Computed values

With r2SCAN+U, we obtain for CaMnCl4 in No. 43 a calculated density of 2.59 g cm⁻³ and an energy above the lowest-energy combination of other phases of 21 meV/atom.
With DFT-r2SCAN, we obtain for ZrOsGe in No. 189 a net magnetization of 0.0 μB per atom.
With DFT-HSE06, we obtain for Sr2CuWO6 in I4/m a calculated band gap of 3.3 eV.
Calculations on ZrNbP in No. 62 with DFT-r2SCAN yield a formation enthalpy of -1.2 eV/atom.
Calculations on Au2HfCl4F2 in No. 69 with DFT-r2SCAN yield a calculated band gap of 0.9 eV.
With DFT-PBE, we obtain for Pd2MnIn in No. 139 an average volume per atom of 16 Å^3/atom.
With DFT-PBE, we obtain for ScFeGe in No. 189 a formation enthalpy of -0.6 eV/atom.
Calculations on Na4EuSi2Te6 in C2 with DFT-PBE yield an average volume per atom of 32 Å^3/atom.
With DFT-PBE, we obtain for LaAuO in No. 166 a formation enthalpy of -2.2 eV/atom.
Calculations on SrEu(CO3)2 in Pmm2 with DFT-r2SCAN yield a formation enthalpy of -2.3 eV/atom.
Calculations on NaCuS in P4/nmm with DFT-r2SCAN yield an average volume per atom of 17 Å^3/atom.
With r2SCAN+U, we obtain for CoTa2O6 in No. 70 a net magnetization of 0.0 μB per atom.
With DFT-PBE, we obtain for ZrVAs in No. 139 a net magnetization of 0.0 μB per atom.
Calculations on Pb2(HF2)(PF6)F2 in No. 2 with r2SCAN+rVV10 yield a calculated density of 5.91 g cm⁻³, an energy above the lowest-energy combination of other phases of -29 meV/atom and an energy of cohesion of 4.13 eV/atom.
Calculations on KFeF4 in No. 36 with r2SCAN+rVV10 yield a calculated minimum vertical gap between the valence and conduction bands of 2.70 eV.
Calculations on NH4F in P63mc with DFT-PBE yield a formation enthalpy of -0.9 eV/atom. In experiments on NH4F (P63mc), the formation enthalpy is -464 kJ/mol (solid, 298 K).
With DFT-HSE06, we obtain for Be2Ga2Te4Se in No. 5 a calculated minimum vertical gap between the valence and conduction bands of 2.25 eV.
Calculations on Ti2CdC MAX phase with DFT-r2SCAN yield a B0 of 124 GPa.
Calculations on MgC2 in P42/mnm with DFT-HSE06 yield a calculated band gap of 3.8 eV.
With r2SCAN+U, we obtain for RuVO5 in No. 15 a calculated density of 4.15 g cm⁻³ and an energy above the lowest-energy combination of other phases of 27 meV/atom.
Calculations on Li4VBr6F in No. 119 with r2SCAN+rVV10 yield a calculated density of 3.20 g cm⁻³, an energy above the lowest-energy combination of other phases of 81 meV/atom and an energy of cohesion of 3.47 eV/atom.
With DFT-r2SCAN, we obtain for Cs3AgPt2Te4 in No. 71 a net magnetization of 0.0 μB per atom.
Calculations on α-Hg2MoO4 in No. 15 with DFT-HSE06 yield a calculated minimum vertical gap between the valence and conduction bands of 2.77 eV.
With r2SCAN+rVV10, we obtain for KBe2F5 in I41 an average volume per atom of 15 Å^3/atom.